DFT results

B2GP-PLYP-D3(BJ)//ωB97X-D3(BJ) predicts that H-atom loss on electron ionization of gaseous GeH3(NH2) (products: GeH2(NH2)⁺ + H + 2 e⁻) (remark: not checked against measurements) has a thermochemical threshold energy at 0 K of 10.15 eV.
transition-state theory on rev-vdW-DF2//r²SCAN+rVV10 gives the reaction N-SiH2Cl* + N2H4 → N-SiH2(NHNH2)* + HCl (co-reactant's ligand exchange; following N-H* + SiH2Cl2 → N-SiH2Cl* + HCl; the grafted Si is bonded to one NH of the surface) on β-Si3N4(0001) substrate with reactive-site densities of 6.0 NH2/nm² and 6.0 NH/nm² (slab model with a 1.50 nm² lateral cell) (remark: r2SCAN+rVV10 missed its lab check on barriers; the products lie above the transition state) a log10 of the rate constant of crossing the barrier in s⁻¹ (from the adsorbed state, 300 °C) of 7.0 and a log10 of the rate constant of crossing the barrier in s⁻¹ (from the adsorbed state, 400 °C) of 7.6.
HSE06 ΔSCF gives a Zn atom (bonded to 3 O at 1.87 to 2.06 Å and 1 N at 1.94 Å; bonded to the added N; 1.3 Å into the amorphous In3GaZn2O8 from the interface) at N on O's site with added H (charge +2; 1.6 Å into the amorphous In3GaZn2O8 from the interface) in a stack of bilayer of a-HfO2 on top of a-In3GaZn2O8 (remark: atoms' shifts narrowly missed their lab check; one small model of the interface; includes a wider rearrangement of the stack; a lower structure may be missing) a core-level Zn 2p binding-energy shift (relative to the same atom without the defect) of 0.09 eV.
HSE06 on r²SCAN+rVV10 geometries predicts that cubic (zinc blende) GaN with 2.08% cation substitution by Mg and 2.08% anion substitution by O (relaxed lattice parameters and positions (zero stress), one Ga47MgN47O SQS, no configurational averaging) (remark: not checked against measurements) has an energy relative to the wurtzite phase of 20.6 meV per formula unit.
r²SCAN + Boltzmann transport with a constant relaxation time predicts that Ge2 Lu1 Ni2 in I4/mmm, #139 (r2SCAN-relaxed structure) (remark: this method missed its lab check on Hall coefficients for a constant mean free path; the mean Hall coefficient's sign depends on the scattering that is assumed) has an ordinary weak-field Hall coefficient at 295 K (negative if electron-like) (field along a) of 1.70 ×10⁻¹⁰ m³/C, an ordinary weak-field Hall coefficient at 295 K (negative if electron-like) (field along c) of -1.18 ×10⁻¹⁰ m³/C and an ordinary weak-field Hall coefficient at 295 K (negative if electron-like) (averaged over directions) of 0.736 ×10⁻¹⁰ m³/C.
ωB97M-V//PBE0-D3(BJ) predicts that the gas-phase reaction WHCl4 → WCl3 + HCl (remark: not checked against measurements) has a reaction enthalpy at 298 K of 114.7 kJ/mol, a Gibbs energy of reaction at 298 K and 1 bar of 73 kJ/mol, a Gibbs energy of reaction at 500 K and 1 bar of 44 kJ/mol and a Gibbs energy of reaction at 700 K and 1 bar of 16 kJ/mol.
ωB97M-V//PBE0-D3(BJ) predicts that the gas-phase reaction ZnMe(NHtBu) → ZnMe(NH2) + Me2C=CH2 (remark: not checked against measurements) has a reaction enthalpy at 298 K of 60.4 kJ/mol, a Gibbs energy of reaction at 298 K and 1 bar of 8 kJ/mol, a Gibbs energy of reaction at 500 K and 1 bar of -29 kJ/mol and a Gibbs energy of reaction at 700 K and 1 bar of -65 kJ/mol.
HSE06 ΔSCF on r²SCAN+rVV10 geometries predicts that a surface O atom (bonded to H and 2 Al, and to Hf of the adsorbate; donating an H bond to O; 1.4 Å below the adsorbate-free surface's top heavy atom) beside intact adsorbed HfF4 on a-Al2O3 (7.2 OH/nm²) (surface concentration Γ = 0.90 nm⁻²) (remark: its lab check passed, but had no case like this; one small patch, and a learned potential made the glass; the surface is metastable, as it has a lower form; a bond of the surface opens) has a core-level O 1s binding energy (from the vacuum level of the adsorbate-free surface, calibrated to one measured line) of 537.31 eV and a core-level O 1s binding-energy shift (relative to the substrate's own line) of 1.32 eV.